At the r²SCAN level, ordered LaGe0.25Si0.75 [#8] shows a n(Ge 4p) per atom summed over filled states of 2.8, a DOS-weighted average of E − EF over occupied Ge 4p states of -2.45 eV, a n(Si 3p) per atom summed over filled states of 2.8 and a DOS-weighted average of E − EF over occupied Si 3p states of -2.48 eV.